rhombohedral CdPbSSe (R3m), (0001) biaxial strain, ε_∥ = +1.6%, ε_⊥ = 0 / CHGNet 0.3.0 (machine-learned potential) / energy relative to the unstrained cell: 3.603 meV/atom / mean in-plane stress, positive in tension: 1.336 GPa
trigonal BaMoP2O8 (P-3m1) / r²SCAN / net moment: 0.2 μB/atom
tetragonal K3TaNb2O9 (P4/mmm), strained +1.12% in shear between [001] and [110] / SevenNet-0 (machine-learned potential) / energy relative to the unstrained cell: -2.563 meV/atom / shear stress: 0.904 GPa
Ta2MoS5Se, 2D form / PBE / energy of formation: -1.0 eV/atom
SrPtSb (P-6m2), on the lattice of BaPtSb / r²SCAN (remark: doubtful: the k-mesh, or the interpolation on it, may be too coarse) / density of states within about 0.2 eV of the Fermi level: 0.513 states/eV per atom / mean Fermi velocity: 5.817 10⁵ m/s
MgPbZr2S6 (Pmm2), -1% biaxial strain in the (100) plane / PET-OMAD-S (machine-learned potential) / energy relative to the unstrained cell: 1.354 meV/atom / mean in-plane stress, positive in tension: -0.734 GPa
orthorhombic MgZnO2 (Pmn21), biaxial ε_∥ = +1%, (001) plane / PBEsol / static permittivity: 7
tetragonal MnPt2Ni9 (P4/mmm) / PBE / energy of formation: -0.1 eV/atom
rhombohedral CuCo2O4 (R3m), uniaxially strained by +3% along [0001] / PBEsol / computed band gap: 0.0 eV; vs measured: unstrained CuCo2O4 (spinel, Fd-3m): optical gap 1.38 eV (powder, direct transition, 32 nm crystallites, diffuse reflectance)
K2SrGeI6 (P4/mmm), at 1.5 GPa / HSEsol / computed band gap: 1.7 eV
monoclinic C5Si11 (Pm) / PBE / density of states within about 0.4 eV of the Fermi level: 0.239 states/eV per atom
ZrSe2 (P-3m1), +2% uniaxial strain along [1-100], other dimensions held / HSE06 / computed band gap: 0.7 eV; vs measured: unstrained ZrSe2 (P-3m1): optical gap 1.2 eV (nominal composition, actually Se-deficient, optical measurements)
monoclinic TaWSi4 (C2/m), uniaxially strained by +1.5% along [100] / SevenNet-l3i5 (machine-learned potential) / volume: 14 Å³/atom
monoclinic HfZrSi3 (Cc), biaxial ε_∥ = -3.6%, (001) plane / PBE / volume: 16 Å³/atom
orthorhombic RbIn3C5 (Amm2) / PBEsol / volume: 26 Å³/atom
Pb2TiSiO6 (P4/mmm) / PBEsol / volume: 11 Å³/atom